First-principles data

According to B2GP-PLYP-D3(BJ)//ωB97X-D3(BJ), the gas-phase dissociation SnCl4(NMe3) → SnCl3(NMe3) + Cl (remark: not checked against measurements) has a ΔE_diss(0 K) of 3.28 eV. At the ωB97M-V//ωB97X-D3(BJ) level, the gas-phase dissociation Rh(acac)(cod) → Rh(acac) + cod (acac: acetylacetonato, cod: 1,5-cyclooctadiene) (remark: not checked against measurements; a ground state's spin is unsure; spin-contaminated) shows a ΔE_diss(0 K) of 3.57 eV. At the ωB97M-V//ωB97X-D3(BJ) level, the gas-phase dissociation ScCl2(OEt) → ScCl2 + OEt (remark: not checked against measurements; unsure, as CCSD(T) disagrees; a structure keeps a stray imaginary mode) shows a ΔE_diss(0 K) of 4.96 eV. According to ωB97M-V//ωB97X-D3(BJ), the gas-phase dissociation TiCpBr2 → TiBr2 + Cp (remark: not checked against measurements) has a ΔE_diss(0 K) of 3.91 eV.